Relaxed structures from a DFT study of C2H6 adsorbed on Al-terminated NiAl(100)

They can include metastable forms and reference structures, such as a clean host or a free molecule. Learned potentials proposed many of the starting structures, and made any amorphous part.

A slab (Al48C2H6Ni36), relaxed in rev-vdW-DF2 with the first 48 atoms held:
92
Lattice="10.3862 0 0 -3.9947 9.5872 0 0 0 27.5" pbc="T T F"
Al 1.997 0.4 6
Al 5.992 1.198 6
Al -0.399 1.997 6
Al 3.595 2.796 6
Al 7.59 3.595 6
Al 1.198 4.394 6
Al 5.193 5.193 6
Al -1.198 5.992 6
Al 2.796 6.791 6
Al 6.791 7.59 6
Al 0.399 8.389 6
Al 4.394 9.188 6
Ni 0 0 7.44
Ni 3.995 0.799 7.44
Ni 7.989 1.598 7.44
Ni 1.598 2.397 7.44
Ni 5.593 3.196 7.44
Ni -0.799 3.995 7.44
Ni 3.196 4.794 7.44
Ni 7.19 5.593 7.44
Ni 0.799 6.392 7.44
Ni 4.794 7.19 7.44
Ni -1.598 7.989 7.44
Ni 2.397 8.788 7.44
Al 1.997 0.4 8.881
Al 5.992 1.198 8.881
Al -0.399 1.997 8.881
Al 3.595 2.796 8.881
Al 7.59 3.595 8.881
Al 1.198 4.394 8.881
Al 5.193 5.193 8.881
Al -1.198 5.992 8.881
Al 2.796 6.791 8.881
Al 6.791 7.59 8.881
Al 0.399 8.389 8.881
Al 4.394 9.188 8.881
Ni 0 0 10.321
Ni 3.995 0.799 10.321
Ni 7.989 1.598 10.321
Ni 1.598 2.397 10.321
Ni 5.593 3.196 10.321
Ni -0.799 3.995 10.321
Ni 3.196 4.794 10.321
Ni 7.19 5.593 10.321
Ni 0.799 6.392 10.321
Ni 4.794 7.19 10.321
Ni -1.598 7.989 10.321
Ni 2.397 8.788 10.321
Al 1.998 0.4 11.777
Al 5.99 1.2 11.776
Al -0.4 1.997 11.775
Al 3.597 2.795 11.775
Al 7.588 3.595 11.777
Al 1.202 4.393 11.775
Al 5.193 5.191 11.777
Al -1.196 5.991 11.771
Al 2.797 6.79 11.774
Al 6.789 7.592 11.771
Al 0.399 8.391 11.776
Al 4.392 9.19 11.775
Ni 7.194 5.598 13.248
Ni -1.6 7.984 13.248
Ni 10.381 0 13.256
Ni 3.99 0.794 13.282
Ni 7.994 1.602 13.265
Ni 1.591 2.392 13.266
Ni 5.598 3.199 13.285
Ni -0.794 3.995 13.253
Ni 3.197 4.802 13.263
Ni 0.8 6.389 13.257
Ni 4.793 7.195 13.256
Ni 2.396 8.779 13.259
Al 1.989 0.388 14.632
Al 6 1.189 14.608
Al -0.401 1.998 14.638
Al 3.587 2.802 14.6
Al 7.6 3.607 14.631
Al 1.196 4.396 14.63
Al 5.2 5.205 14.632
Al -1.199 5.992 14.627
Al 2.797 6.791 14.638
Al 6.792 7.59 14.627
Al 0.394 8.38 14.633
Al 4.394 9.187 14.63
H 5.815 1.431 17.461
H 4.067 3.288 17.582
H 3.346 1.713 17.98
C 4.086 2.459 18.31
C 5.48 1.853 18.426
H 6.226 2.603 18.726
H 5.506 1.034 19.16
H 3.74 2.866 19.272

A slab (Al48C2H6Ni36), relaxed in rev-vdW-DF2 with the first 48 atoms held:
92
Lattice="10.3862 0 0 -3.9947 9.5872 0 0 0 27.5" pbc="T T F"
Al 1.997 0.4 6
Al 5.992 1.198 6
Al -0.399 1.997 6
Al 3.595 2.796 6
Al 7.59 3.595 6
Al 1.198 4.394 6
Al 5.193 5.193 6
Al -1.198 5.992 6
Al 2.796 6.791 6
Al 6.791 7.59 6
Al 0.399 8.389 6
Al 4.394 9.188 6
Ni 0 0 7.44
Ni 3.995 0.799 7.44
Ni 7.989 1.598 7.44
Ni 1.598 2.397 7.44
Ni 5.593 3.196 7.44
Ni -0.799 3.995 7.44
Ni 3.196 4.794 7.44
Ni 7.19 5.593 7.44
Ni 0.799 6.392 7.44
Ni 4.794 7.19 7.44
Ni -1.598 7.989 7.44
Ni 2.397 8.788 7.44
Al 1.997 0.4 8.881
Al 5.992 1.198 8.881
Al -0.399 1.997 8.881
Al 3.595 2.796 8.881
Al 7.59 3.595 8.881
Al 1.198 4.394 8.881
Al 5.193 5.193 8.881
Al -1.198 5.992 8.881
Al 2.796 6.791 8.881
Al 6.791 7.59 8.881
Al 0.399 8.389 8.881
Al 4.394 9.188 8.881
Ni 0 0 10.321
Ni 3.995 0.799 10.321
Ni 7.989 1.598 10.321
Ni 1.598 2.397 10.321
Ni 5.593 3.196 10.321
Ni -0.799 3.995 10.321
Ni 3.196 4.794 10.321
Ni 7.19 5.593 10.321
Ni 0.799 6.392 10.321
Ni 4.794 7.19 10.321
Ni -1.598 7.989 10.321
Ni 2.397 8.788 10.321
Al 1.997 0.4 11.773
Al 5.992 1.198 11.774
Al -0.399 1.998 11.776
Al 3.594 2.799 11.775
Al 7.589 3.595 11.773
Al 1.199 4.396 11.776
Al 5.191 5.193 11.776
Al -1.195 5.992 11.777
Al 2.795 6.79 11.776
Al 6.792 7.59 11.772
Al 0.402 8.386 11.777
Al 4.393 9.188 11.776
Ni -1.601 7.99 13.249
Ni 0.003 -0.001 13.259
Ni 3.994 0.8 13.251
Ni 7.986 1.598 13.257
Ni 1.601 2.388 13.265
Ni 5.594 3.197 13.255
Ni -0.808 3.995 13.259
Ni 3.198 4.789 13.277
Ni 7.189 5.593 13.258
Ni 0.799 6.395 13.288
Ni 4.806 7.191 13.254
Ni 2.393 8.794 13.27
Al 1.999 0.395 14.632
Al 5.99 1.202 14.633
Al -0.404 1.995 14.628
Al 3.601 2.79 14.632
Al 7.588 3.594 14.632
Al 1.191 4.384 14.608
Al 5.198 5.193 14.634
Al -1.206 5.995 14.633
Al 2.811 6.797 14.607
Al 6.793 7.591 14.632
Al 0.388 8.398 14.63
Al 4.398 9.19 14.629
H 1.169 4.662 17.49
H 2.737 6.67 17.603
H 1.098 7.124 18.113
C 1.583 5.021 18.45
C 1.964 6.495 18.371
H 2.453 4.389 18.684
H 0.817 4.841 19.218
H 2.37 6.859 19.327

A slab (Al48C2H6Ni36), relaxed in rev-vdW-DF2 with the first 48 atoms held:
92
Lattice="10.3862 0 0 -3.9947 9.5872 0 0 0 27.5" pbc="T T F"
Al 1.997 0.4 6
Al 5.992 1.198 6
Al -0.399 1.997 6
Al 3.595 2.796 6
Al 7.59 3.595 6
Al 1.198 4.394 6
Al 5.193 5.193 6
Al -1.198 5.992 6
Al 2.796 6.791 6
Al 6.791 7.59 6
Al 0.399 8.389 6
Al 4.394 9.188 6
Ni 0 0 7.44
Ni 3.995 0.799 7.44
Ni 7.989 1.598 7.44
Ni 1.598 2.397 7.44
Ni 5.593 3.196 7.44
Ni -0.799 3.995 7.44
Ni 3.196 4.794 7.44
Ni 7.19 5.593 7.44
Ni 0.799 6.392 7.44
Ni 4.794 7.19 7.44
Ni -1.598 7.989 7.44
Ni 2.397 8.788 7.44
Al 1.997 0.4 8.881
Al 5.992 1.198 8.881
Al -0.399 1.997 8.881
Al 3.595 2.796 8.881
Al 7.59 3.595 8.881
Al 1.198 4.394 8.881
Al 5.193 5.193 8.881
Al -1.198 5.992 8.881
Al 2.796 6.791 8.881
Al 6.791 7.59 8.881
Al 0.399 8.389 8.881
Al 4.394 9.188 8.881
Ni 0 0 10.321
Ni 3.995 0.799 10.321
Ni 7.989 1.598 10.321
Ni 1.598 2.397 10.321
Ni 5.593 3.196 10.321
Ni -0.799 3.995 10.321
Ni 3.196 4.794 10.321
Ni 7.19 5.593 10.321
Ni 0.799 6.392 10.321
Ni 4.794 7.19 10.321
Ni -1.598 7.989 10.321
Ni 2.397 8.788 10.321
Al 1.998 0.399 11.776
Al 5.992 1.199 11.774
Al -0.399 1.997 11.772
Al 3.597 2.796 11.776
Al 7.588 3.598 11.777
Al 1.198 4.394 11.772
Al 5.195 5.194 11.776
Al -1.202 5.993 11.777
Al 2.798 6.791 11.775
Al 6.791 7.588 11.776
Al 0.399 8.389 11.774
Al 4.395 9.186 11.775
Ni -0.795 3.993 13.248
Ni -0.003 0.01 13.261
Ni 3.998 0.798 13.257
Ni 7.99 1.596 13.252
Ni 1.595 2.399 13.258
Ni 5.596 3.189 13.268
Ni 3.184 4.792 13.256
Ni 7.191 5.591 13.291
Ni 0.801 6.391 13.254
Ni 4.79 7.194 13.275
Ni -1.59 7.988 13.264
Ni 2.396 8.788 13.256
Al 2.001 0.403 14.628
Al 5.994 1.195 14.633
Al -0.401 2.001 14.632
Al 3.592 2.793 14.628
Al 7.6 3.587 14.632
Al 1.195 4.394 14.632
Al 5.18 5.186 14.606
Al -1.188 5.987 14.632
Al 2.791 6.792 14.633
Al 6.795 7.603 14.607
Al 0.402 8.389 14.633
Al 4.389 9.193 14.633
H 6.972 7.257 17.459
H 5.106 5.533 17.666
H 6.684 4.792 18.01
C 5.962 5.545 18.363
C 6.592 6.931 18.444
H 5.867 7.688 18.779
H 7.445 6.948 19.137
H 5.587 5.213 19.342

A slab (Al48C2H6Ni36), relaxed in rev-vdW-DF2 with the first 48 atoms held:
92
Lattice="10.3862 0 0 -3.9947 9.5872 0 0 0 27.5" pbc="T T F"
Al 1.997 0.4 6
Al 5.992 1.198 6
Al -0.399 1.997 6
Al 3.595 2.796 6
Al 7.59 3.595 6
Al 1.198 4.394 6
Al 5.193 5.193 6
Al -1.198 5.992 6
Al 2.796 6.791 6
Al 6.791 7.59 6
Al 0.399 8.389 6
Al 4.394 9.188 6
Ni 0 0 7.44
Ni 3.995 0.799 7.44
Ni 7.989 1.598 7.44
Ni 1.598 2.397 7.44
Ni 5.593 3.196 7.44
Ni -0.799 3.995 7.44
Ni 3.196 4.794 7.44
Ni 7.19 5.593 7.44
Ni 0.799 6.392 7.44
Ni 4.794 7.19 7.44
Ni -1.598 7.989 7.44
Ni 2.397 8.788 7.44
Al 1.997 0.4 8.881
Al 5.992 1.198 8.881
Al -0.399 1.997 8.881
Al 3.595 2.796 8.881
Al 7.59 3.595 8.881
Al 1.198 4.394 8.881
Al 5.193 5.193 8.881
Al -1.198 5.992 8.881
Al 2.796 6.791 8.881
Al 6.791 7.59 8.881
Al 0.399 8.389 8.881
Al 4.394 9.188 8.881
Ni 0 0 10.321
Ni 3.995 0.799 10.321
Ni 7.989 1.598 10.321
Ni 1.598 2.397 10.321
Ni 5.593 3.196 10.321
Ni -0.799 3.995 10.321
Ni 3.196 4.794 10.321
Ni 7.19 5.593 10.321
Ni 0.799 6.392 10.321
Ni 4.794 7.19 10.321
Ni -1.598 7.989 10.321
Ni 2.397 8.788 10.321
Al 1.994 0.4 11.776
Al 5.995 1.198 11.776
Al -0.4 1.996 11.776
Al 3.595 2.796 11.774
Al 7.591 3.593 11.776
Al 1.199 4.393 11.776
Al 5.193 5.192 11.773
Al -1.199 5.993 11.772
Al 2.796 6.791 11.776
Al 6.79 7.593 11.777
Al 0.4 8.389 11.773
Al 4.395 9.189 11.776
Ni 0.004 0.001 13.286
Ni 3.996 0.799 13.25
Ni 7.985 1.597 13.281
Ni 1.606 2.396 13.269
Ni 5.592 3.197 13.254
Ni -0.803 4.006 13.256
Ni 3.198 4.791 13.257
Ni 7.191 5.592 13.258
Ni 0.797 6.395 13.258
Ni 4.798 7.181 13.257
Ni -1.596 7.987 13.251
Ni 2.388 8.788 13.265
Al 2.009 0.394 14.631
Al 5.983 1.202 14.632
Al -0.397 2.012 14.605
Al 3.599 2.796 14.633
Al 7.586 3.6 14.633
Al 1.199 4.399 14.628
Al 5.193 5.191 14.632
Al -1.198 5.995 14.633
Al 2.796 6.787 14.628
Al 6.796 7.585 14.633
Al 0.395 8.389 14.633
Al 4.388 9.175 14.608
H -0.592 1.952 17.548
H 4.587 9.293 17.504
H 0.444 0.663 18.194
C 8.691 0.29 18.436
C -0.489 1.22 18.368
H 7.754 0.849 18.58
H -0.369 1.795 19.298
H 4.789 9.154 19.259

A slab (Al48C2H6Ni36), relaxed in rev-vdW-DF2 with the first 48 atoms held:
92
Lattice="10.3862 0 0 -3.9947 9.5872 0 0 0 27.5" pbc="T T F"
Al 1.997 0.4 6
Al 5.992 1.198 6
Al -0.399 1.997 6
Al 3.595 2.796 6
Al 7.59 3.595 6
Al 1.198 4.394 6
Al 5.193 5.193 6
Al -1.198 5.992 6
Al 2.796 6.791 6
Al 6.791 7.59 6
Al 0.399 8.389 6
Al 4.394 9.188 6
Ni 0 0 7.44
Ni 3.995 0.799 7.44
Ni 7.989 1.598 7.44
Ni 1.598 2.397 7.44
Ni 5.593 3.196 7.44
Ni -0.799 3.995 7.44
Ni 3.196 4.794 7.44
Ni 7.19 5.593 7.44
Ni 0.799 6.392 7.44
Ni 4.794 7.19 7.44
Ni -1.598 7.989 7.44
Ni 2.397 8.788 7.44
Al 1.997 0.4 8.881
Al 5.992 1.198 8.881
Al -0.399 1.997 8.881
Al 3.595 2.796 8.881
Al 7.59 3.595 8.881
Al 1.198 4.394 8.881
Al 5.193 5.193 8.881
Al -1.198 5.992 8.881
Al 2.796 6.791 8.881
Al 6.791 7.59 8.881
Al 0.399 8.389 8.881
Al 4.394 9.188 8.881
Ni 0 0 10.321
Ni 3.995 0.799 10.321
Ni 7.989 1.598 10.321
Ni 1.598 2.397 10.321
Ni 5.593 3.196 10.321
Ni -0.799 3.995 10.321
Ni 3.196 4.794 10.321
Ni 7.19 5.593 10.321
Ni 0.799 6.392 10.321
Ni 4.794 7.19 10.321
Ni -1.598 7.989 10.321
Ni 2.397 8.788 10.321
Al 1.997 0.4 11.773
Al 5.992 1.198 11.773
Al -0.399 1.998 11.776
Al 3.593 2.799 11.776
Al 7.59 3.595 11.773
Al 1.199 4.395 11.776
Al 5.19 5.193 11.777
Al -1.195 5.992 11.776
Al 2.795 6.79 11.776
Al 6.791 7.59 11.773
Al 0.401 8.386 11.776
Al 4.394 9.187 11.776
Ni 3.995 0.799 13.251
Ni 7.986 1.599 13.257
Ni 1.602 2.388 13.266
Ni 5.595 3.195 13.252
Ni -0.81 3.995 13.258
Ni 3.197 4.79 13.284
Ni 7.191 5.592 13.256
Ni 0.797 6.395 13.283
Ni 4.804 7.191 13.259
Ni -1.6 7.99 13.251
Ni 2.393 8.797 13.266
Ni -3.991 9.586 13.257
Al 1.999 0.395 14.633
Al 5.99 1.202 14.633
Al -0.404 1.994 14.628
Al 3.604 2.789 14.632
Al 7.588 3.594 14.632
Al 1.188 4.384 14.605
Al 5.201 5.19 14.633
Al -1.205 5.995 14.633
Al 2.806 6.801 14.605
Al 6.794 7.591 14.633
Al 0.391 8.396 14.633
Al 4.398 9.191 14.628
H 1.155 4.603 17.498
H 2.924 6.445 17.517
H 1.43 6.994 18.303
H 2.572 4.11 18.447
C 1.745 4.835 18.403
C 2.256 6.271 18.379
H 1.09 4.652 19.268
H 2.832 6.511 19.285
